First-principles data

Formula & Space group & Case & Theory & Result \\
\hline
Pb$_{2}$CdSnSe$_{2}$S$_{2}$ & Pm & under biaxial strain of +1.6% in the (100) plane & MACE-MPA-0 (machine-learned potential) & energy relative to the unstrained cell 1.656 meV/atom; mean in-plane stress, positive in tension 0.515 GPa \\
Zn$_{4}$S$_{2}$SeTe & R3m & - & PET-OMat-S (machine-learned potential) & lowest optical phonon at the zone centre (negative if imaginary) -58.83 cm⁻¹ \\
U$_{2}$CoC$_{2}$ & I4/mmm & - & GGA-PBEsol & lowest optical phonon at the zone centre (negative if imaginary) 82.65 cm⁻¹ \\
Hf2Ru3N5 & I4/mmm & - & GGA-PBEsol & density of states within about 0.2 eV of the Fermi level 0.609 states/eV per atom; spin polarisation near the Fermi level 3.57 % \\
AgRu & P4/mmm & - & GGA-PBEsol & reflectance at 589 nm 71.91 %; refractive index at 589 nm 2.320; extinction coefficient at 589 nm 4.692; refractive index at 193 nm 1.089; extinction coefficient at 193 nm 1.768 \\
wolframite-type MnMoO$_{4}$ & - & under biaxial strain of -1.5% in the (001) plane & PBEsol+U & net moment 0.83 μB/atom \\
Mg$_{2}$Sn$_{2}$P$_{3}$Sb & C2 & - & GGA-PBEsol & hole mass (harmonic mean over directions) 0.190 m_e \\
CdPb$_{4}$S$_{4}$Se & R3m & +0.75% uniaxial deformation along [11-20] & SevenNet-0 (machine-learned potential) & volume 26.4 Å³/atom \\